{"formula": "MgCrF5", "sg": "P21/c", "xc": "HSE", "sizes of the largest moments within atomic spheres (Cr) [μB]": 2.38}
{"formula": "Sc2Nb2C3", "sg": "C2/m", "xc": "r²SCAN", "mean interband ε2 from 800 to 2500 nm": 23}
{"formula": "V6GaGe", "sg": "Pm-3", "xc": "r²SCAN", "electrons per atom (filled shells, Ge 4s)": 1.4, "band centre from the Fermi level (filled shells, Ge 4s) [eV]": -9.66, "electrons per atom (filled shells, Ge 4p)": 3.3, "band centre from the Fermi level (filled shells, Ge 4p) [eV]": -3.67}
{"formula": "MnCuAu2", "sg": "Fm-3m", "xc": "r²SCAN", "absorption of a small sphere in water (400 to 700 nm) [μm²/μm³]": 19, "absorption of a small sphere in water (700 to 1350 nm) [μm²/μm³]": 3.5}
{"formula": "CaLaSn4", "sg": "Cmcm", "xc": "r²SCAN", "electrons per atom (filled shells, La 5d)": 2.3, "band centre from the Fermi level (filled shells, La 5d) [eV]": -2.60, "electrons per atom (filled shells, La 4f)": 0.2, "band centre from the Fermi level (filled shells, La 4f) [eV]": -1.24, "electrons per atom (filled shells, Sn 5s)": 1.5, "band centre from the Fermi level (filled shells, Sn 5s) [eV]": -7.08}
{"formula": "La7Pd17P12", "sg": "C2/m", "xc": "r²SCAN", "elastic constant (C46) [GPa]": 3.8}
{"formula": "Zr2NiPdCu2In2", "sg": "P-4m2", "xc": "r²SCAN", "volume [Å³/atom]": 16}
{"formula": "Pd4Pt3Cu", "sg": "C2/m", "xc": "r²SCAN", "nearest neighbours (Pd–Cu) [Å]": 2.70, "nearest neighbours (Pd–Pt) [Å]": 2.70}
{"formula": "FrLiMgS2", "sg": "I-4m2", "xc": "HSE", "calculated band gap [eV]": 4.2}
{"formula": "γ-Na2BeF4", "sg": "Pnma", "xc": "HSE", "calculated least direct gap [eV]": 9.14, "calculated band gap with spin-orbit coupling [eV]": 9.14}
{"formula": "Zn3MnSe4", "sg": "I-42m", "xc": "r²SCAN", "largest spin moment within a sphere [μB]": 4.29}
{"formula": "Ca3CePu2N6", "sg": "C2/m", "xc": "r²SCAN", "energy above hull [meV/atom]": 0.0, "cohesive energy [eV/atom]": 5.26, "density [g/cm³]": 7.53, "formation energy with spin-orbit coupling [eV/atom]": -1.507}
{"formula": "Pd2AuTe4", "sg": "C2/m", "xc": "r2SCAN+rVV10", "volume [Å³/atom]": 24}
{"formula": "CaBe2Ge2-type ThCo2P2", "xc": "r²SCAN", "bulk modulus [GPa]": 181}
{"formula": "C20H16ClNO", "sg": "P-1", "xc": "r2SCAN+rVV10", "mean Bader charge (C) [e]": 0.07, "mean Bader charge (H) [e]": 0.08, "mean Bader charge (O) [e]": -1.20, "mean Bader charge (N) [e]": -1.28, "mean Bader charge (Cl) [e]": -0.28}
{"formula": "Rb2USe3S", "sg": "Immm", "xc": "r2SCAN+rVV10", "electrons per atom (filled shells, Rb 4p)": 6.0, "band centre from the valence band top (filled shells, Rb 4p) [eV]": -10.49, "electrons per atom (filled shells, U 6d)": 3.0, "electrons per atom (filled shells, U 5f)": 2.8, "band centre from the valence band top (filled shells, U 5f) [eV]": -1.44, "electrons per atom (filled shells, Se 4p)": 4.5}
{"formula": "TlGa2NpBr6", "sg": "P21/c", "xc": "r2SCAN+U", "energy above hull [meV/atom]": 106, "density [g/cm³]": 5.00}
{"formula": "Hf3CoAl3Ge2", "sg": "P-62m", "xc": "r²SCAN", "reflectance (450 nm) [%]": 49, "reflectance (550 nm) [%]": 51, "reflectance (633 nm) [%]": 54, "reflectance (650 nm) [%]": 55}
{"formula": "BaCeS3", "sg": "Pnma", "xc": "r2SCAN+rVV10", "gap slope with pressure [meV/GPa]": 34.1, "calculated gap slope with log volume [eV]": -2.03, "calculated least direct gap slope with log volume [eV]": -2.06, "hydrostatic bulk modulus [GPa]": 59.5}
{"formula": "CaMg2CuAu4", "sg": "R-3m", "xc": "r²SCAN", "colour CIELAB (L*)": 87, "colour CIELAB (a*)": 2, "colour CIELAB (b*)": 10, "colour CIELAB (C*)": 10}
{"formula": "Hf4TiRh5", "sg": "P4/mmm", "xc": "r²SCAN", "colour CIELAB (L*)": 67, "colour CIELAB (a*)": 11, "colour CIELAB (b*)": 2, "colour CIELAB (C*)": 11}
{"formula": "Ca2Al3O5(OH)3", "sg": "Cmce", "xc": "r2SCAN shifted to the HSE06 gap", "refractive index at long wavelengths": 1.61, "electronic permittivity": 2.60, "refractive index at 589 nm": 1.63, "birefringence at long wavelengths": 0.005, "birefringence at 589 nm": 0.005, "Abbe number": 65, "measured": "Ca2Al3O5(OH)3 (orthorhombic): refractive index = 1.627 (at 589 nm, mean index); Ca2Al3O5(OH)3 (phase not stated): size of the birefringence = 0.005 (biaxial, nZ - nX)"}
{"formula": "BaInBrCl2", "sg": "P21/m", "xc": "r2SCAN+rVV10", "electron mass (normal to the bc plane) [m_e]": 0.55, "electron mass (along b) [m_e]": 1.2, "electron mass (along c) [m_e]": 7.4}
{"formula": "Ti3Cu3N", "sg": "Fd-3m", "xc": "r²SCAN", "quadrupole coupling size (N) [MHz]": 0.165, "highest NQR line (N) [MHz]": 0.123}
{"formula": "CaTiSb3", "sg": "Pbcm", "xc": "r2SCAN+rVV10", "states at the Fermi level [per eV per atom]": 0.60}
{"formula": "Cs2KTl3Cl6", "sg": "C2/m", "xc": "HSE", "calculated least direct gap [eV]": 4.73, "calculated band gap with spin-orbit coupling [eV]": 4.26, "calculated least direct gap with spin-orbit coupling [eV]": 4.49}
{"formula": "Ba3Au4Sb4", "sg": "C2/m", "xc": "HSE", "calculated band gap with spin-orbit coupling [eV]": 0.00}
{"formula": "Ni2PtF8", "sg": "C2/m", "xc": "r2SCAN+U", "volume [Å³/atom]": 12}
{"formula": "Ti6TaBi", "sg": "Amm2", "xc": "r²SCAN", "states at Fermi level with spin-orbit coupling [per eV per atom]": 0.88}
{"formula": "Cd3(TeO3)2Br2", "sg": "C2/m", "xc": "r2SCAN+rVV10 shifted to the HSE06 gap", "onset of direct absorption at 1 per μm [eV]": 3.97, "calculated onset above band gap [eV]": 0.21, "onset of direct absorption at 10 per μm [eV]": 4.70, "direct absorption at 589 nm [per μm]": 0.00, "efficiency of an ideal solar cell 0.5 μm thick by direct absorption [%]": 0.0}
{"formula": "GaTa2V2Se8", "sg": "Imm2", "xc": "r²SCAN", "site moments (Ta) [μB]": 0.23}
{"formula": "Ba7In2P", "sg": "C2/c", "xc": "r²SCAN", "site moments (In) [μB]": 0.04}